We ran DFT-PBE on tetragonal LaCuGa3 (space group I4mm, No. 107) and found that its enthalpy of formation is -0.6 eV/atom. We ran DFT (r2SCAN) on monoclinic Rb6Fe2Ge5As7 (space group Cm, No. 8) and found that its enthalpy of formation is -0.3 eV/atom. We ran DFT-PBE on rhombohedral Cs3AuSe2 (space group R-3c, No. 167) and found that its enthalpy of formation is -1.0 eV/atom. When cubic NiTi2S4 (space group Fd-3m, No. 227) is calculated with DFT-PBEsol, the enthalpy of formation is -1.2 eV/atom. We ran r2SCAN+rVV10 on orthorhombic TlLuZrS6 (space group Pmmm, No. 47) and found that its enthalpy of formation is -1.3 eV/atom. We ran DFT-PBE on cubic Nb3Co4Sb4 (space group P-43m, No. 215) and found that its enthalpy of formation is -0.3 eV/atom. When tetragonal HgFe2Se4 (space group I-4, No. 82) is calculated with r2SCAN+rVV10, the enthalpy of formation is -0.3 eV/atom. When monoclinic Sn2TeS6 (space group C2/m, No. 12) (non-spin-polarized) is calculated with DFT-PBE, the enthalpy of formation is -0.2 eV/atom. When cubic Fe2BO4 (space group Fd-3m, No. 227) is calculated with DFT-PBE, the enthalpy of formation is -1.4 eV/atom. When norsethite-type BaMn(CO3)2 (space group R-3m, No. 166) is calculated with r2SCAN+U, the enthalpy of formation is -2.2 eV/atom. When cubic BPS3 (space group P213, No. 198) is calculated with r2SCAN+rVV10, the enthalpy of formation is -0.3 eV/atom. We ran DFT (r2SCAN) on Ca2Zn2GeN4 (space group R-3m) and found that its enthalpy of formation is -0.5 eV/atom.